Calculated properties

Task: estimate the r2SCAN+rVV10 result for the reaction Hf(NMe2)4 → HfC8H24N4(H)* (in which the surface's O-H bond parts, with what it took from the surface in brackets; Hf(NMe2)4 = tetrakis(dimethylamido)hafnium) at a full inhibitor layer of 1,3-dimethylimidazol-2-ylidene (bound by IMe + H* → C5H9N2*; 0.8 per nm²) on amorphous HfO2 film surface with an areal OH density of 6.7/nm² (1.19 nm² surface unit cell) (remark: one patch of a glass that a learned potential made).
Answer: reacting N-H distance at the transition state 1.51 Å and reacting O-H distance at the transition state 1.08 Å